LiInHf2O6 [R3, no. 146], uniaxial [0001] strain of +2%, laterally clamped / PBEsol / computed Eg: 3.90 eV
LiBr [P63/mmc], -3% biaxial strain in the (10-10) plane / PBE0 / computed Eg: 6.89 eV; vs experimental value: unstrained LiBr (NaCl structure, Fm-3m): band gap 7.95 eV
Cd4Se3Te [Pmm2, no. 25], keeping the Hg4Se3Te lattice / LDA / computed Eg: 0.20 eV
CsTi2CP [P4mm, no. 99] / r2SCAN / computed Eg: 0.00 eV
ScAlGa6O12 [P1, no. 1], (001) in-plane biaxial strain of +1.5% / HSE06 / computed Eg: 4.09 eV
Zn2STe [P3m1, no. 156] / HSE06@PBE / computed Eg: 1.08 eV; vs experimental value: ZnS0.5Te0.5 (alloy): band gap 2.36 eV
Ni3Sn2Sb2 [C2/m, no. 12], +2% (100) biaxial strain, out-of-plane dimension fixed / optB88-vdW / computed Eg: 0.00 eV
AlBN2 [P-6m2], at 6 GPa / LDA / computed Eg: 1.77 eV